Calculated properties

Ru2NbAl (space group P4/mmm); r²SCAN; electron occupation of the 4d subshell per ruthenium atom 7.4; DOS-weighted average of E − EF over occupied Ru 4d states -3.14 eV; electron occupation of the 4d subshell per niobium atom 3.9; DOS-weighted average of E − EF over occupied Nb 4d states -3.68 eV; electron occupation of the 3p subshell per aluminum atom 2.1; DOS-weighted average of E − EF over occupied Al 3p states -4.08 eV